Calculated properties

Within DFT-PBEsol, Zr2ZnC (R-3m) (remark: without LO-TO splitting) is found to have a highest zone-center phonon frequency of 562 cm⁻¹.

Within DFT-PBEsol, CsErS2 (R-3m) is found to have a lowest optical phonon at the zone centre (negative if imaginary) of 56.48 cm⁻¹.

MoFe2ScN (P4/mmm) (in the unit cell of MoFe2GaN) was studied in DFT (r2SCAN), where its computed band gap equals 0.00 eV.

Within HISS, CaBi2ZrO6 (R-3) (remark: doubtful) is found to have a hole mass (harmonic mean over directions) of 1.514 m_e.

Within GW (G0W0@PBE), B1 hafnium carbide (+2% (111) biaxial strain) is found to have a computed band gap of 0.00 eV.

Within DFT-PBEsol, LaTi2Si2N (I4/mmm) (remark: doubtful: the average over energy may be far from the value at the Fermi level itself, and can even change the other way) is found to have a density of states within about 0.2 eV of the Fermi level of 0.947 states/eV per atom.

Within DFT (r2SCAN), FeAuF6 (R-3) is found to have a net magnetic moment of 0.38 μB per atom.

Within DFT (LDA), PtNiGe2Si2 (R-3m) (uniaxial strain ∥ [0001]: +2.4%) is found to have a density of states within about 0.2 eV of the Fermi level of 0.352 states/eV per atom.

LiScSn2O6 (R3) (uniaxial strain ∥ [0001]: +2.4%) was studied in hybrid DFT (HSE06), where its computed band gap equals 4.25 eV.

Within PBEsol+D3, chalcopyrite copper aluminum ditelluride (-2.4% (001) biaxial strain) is found to have an energy relative to the unstrained cell of 5.907 meV/atom and a mean in-plane stress, positive in tension of -1.729 GPa.

Within PET-OMAD-S (machine-learned potential), Ca2NBr (R-3m) is found to have a volume of 19.8 Å³ per atom.

Within DFT (LDA), In5PAs4 (I-4m2) (-1.2% (001) biaxial strain) is found to have a volume of 26.8 Å³ per atom.